Simulation summary

formula  space group  system  method  cell spin magnetic moment [μB]  largest local spin magnetic moment μ<sub>spin</sub> [μB]
Na2TiTeO6  R3  N substituting for O (site 2 of 2), 1 in 18  PBEsol  1  0.664
shortite Na<sub>2</sub>Ca<sub>2</sub>C<sub>3</sub>O<sub>9</sub>  -  Cl-on-O substitution (site 3 of 4), doped with 2.78% chlorine  r2SCAN  1  0.220
3C-SiC  F-43m  Mn substituting for Si, 1 in 16  r²SCAN+rVV10  3  2.780
α-strontium cyanamide  Pnma, #62  Ge-on-N substitution (site 1 of 2), substitution level 1/16  r²SCAN+D3(BJ)-ATM  1  0.105